monoclinic ZrO2, molybdenum atom occupying a zirconium lattice site (MoZr), net spin 0 μB at charge +2 and 1 μB at charge +1
functional: r²SCAN
remark: the host also self-traps holes; such barriers missed their lab check, and real ones can be far lower
classical hole capture barrier at charge +1 from the configuration coordinate diagram: 0.24 eV
activation barrier for capture of a hole at charge +1, Marcus model: 0.18 eV

gaseous Cu(OEt), name: ethoxocopper
functional: ωB97X-D3(BJ)
zero-point vibrational energy: 1.888 eV

adsorbate-free Cu(111) paired with AlN(0001) bearing one NH2 or NH3 on each surface Al atom in a 3:1 ratio, initial uptake of HfCl4 after the inhibitor pyridine (100 Pa; a full layer wherever it stays), precursor at 10 Pa
functional: transition-state theory on r2SCAN+rVV10 (no better than guessing on published processes)
remark: this method missed its lab check on sticking probabilities; first steps on ideal surfaces, not a film's selectivity; the limits are for a further step that takes 1 s or no time; this approach missed its lab check on selectivity; uptake on Cu(111) is rough
log10 uptake-rate ratio, Cu(111) over AlN, at 150 °C (lower bound): -20.7
log10 uptake-rate ratio, Cu(111) over AlN, at 250 °C (lower bound): -19.8
log10 uptake-rate ratio, Cu(111) over AlN, at 350 °C (lower bound): -7.0
upper bound of log_10(r_Cu(111)/r_AlN), r = uptake rate, at 150 °C: -10.7
upper bound of log_10(r_Cu(111)/r_AlN), r = uptake rate, at 250 °C: -9.4
upper bound of log_10(r_Cu(111)/r_AlN), r = uptake rate, at 350 °C: 0.2

TiO2 in the rutile structure, (111) film at +0.5% biaxial strain, space group C2, the ideal rutile cell's axes a ≤ b
functional: PBEsol
remark: not checked against measurements; its symmetry isn't settled; undoped rutile TiO2 comes out much too soft
mean polar off-centring of titanium along the a axis: 0.000 Å
b component of the average Ti polar displacement: 0.000 Å
site-averaged Ti polar displacement δc: 0.000 Å
ionic polarization P_ion (nominal charges): 0.0 μC/cm2

one F atom replacing one O atom in amorphous In-Ga-Zn oxide (In:Ga:Zn atomic ratio 2:1:3), at an O site originally bonded to In at 2.05 Å, Zn at 2.16 Å, In at 2.28 Å, In at 2.29 Å, Fermi level at the conduction band minimum, against ½F2 and ½O2
functional: HISS
remark: a learned potential made the glass; not checked against measurements; one site in one model; the ion has left its site, so it's more like an interstitial near a neutral vacancy
formation energy at charge -1: 1.10 eV

amorphous In-Zn oxide (In:Zn = 1:2), O atom (neighbours Zn at 2.00 Å (which has 4 O), Zn at 2.04 Å (5 O), In at 2.10 Å (4 O), In at 2.24 Å (6 O); H at 2.29 Å; 2.29 Å from the defect) at an O vacancy holding two H (charge +1; as two H on metals; the missing O was bonded to 2 In and 2 Zn; nearest metals Zn at 1.9 Å, In at 2.1 Å, In at 2.3 Å, Zn at 3.0 Å and Zn at 3.4 Å)
functional: LAK on r2SCAN geometries
remark: a learned potential made the glass; this form is never the stable one in HSE06
atomic s spin population ρs in the PAW sphere: 0.005 electrons
spin-up minus spin-down p occupancy of the atom's PAW sphere: 0.106 electrons

dissociation step *Al(C2H5)Cl2 → *AlCl2 + *C2H5 on the Al-terminated (001) facet of theta-phase CuAl2
functional: harmonic transition-state theory on RPBE//rev-vdW-DF2
log10(kf/s⁻¹) at 200 °C: 3.9
log10(kf/s⁻¹) at 300 °C: 5.4
log10(kf/s⁻¹) at 400 °C: 6.4
log10(k_rev/s⁻¹) at 300 °C, per site at unit coverages: 5.5
base-10 logarithm of the reactive sticking coefficient at 300 °C: -5.2

Cl at an interstitial site in amorphous In-Ga oxide (In:Ga = 1:1 at. ratio), at a site where it rests at charge -1 as a chloride ion, with Cl bonded to Ga at 2.24 Å, In at 2.49 Å, Fermi level at the conduction band minimum, against ½Cl2
functional: DD-PBE0
remark: a learned potential made the glass; not checked against measurements; one site in one model
formation energy at charge -1: -0.79 eV